First-principles data

Q: What does PBEsol+D3 give for triclinic Se5S4 in P1 (remark: doubtful)?
A: The directionally averaged hole effective mass (harmonic mean) is 0.376 m0.

Task: estimate the DFT-r2SCAN result for the (11-20) surface of wurtzite MgTe in P63mc (4.6 Å film).
Answer: electron affinity 2.76 eV

Task: estimate the PET-OMAD-S (machine-learned potential) result for the (11-20) facet of hexagonal ZrMoN2 in P-6m2 (8.9 Å thick layer).
Answer: surface formation energy 1.77 J m-2

Task: estimate the DFT-PBE result for a (100)-oriented slab of RuCoSi2 (thickness ≈ 9 Å, Pt substituted for the outermost Ru).
Answer: work function φ 4.83 eV